Computed values

compound, symmetry, functional, remark, mixing energy relative to Pt2Pd3Cu and Pt2Ni3Cu in the P4/mmm structure [meV/atom]
tetragonal Pt4Ni3Pd3Cu2, #139, HSE06 hybrid DFT, doubtful, -33.99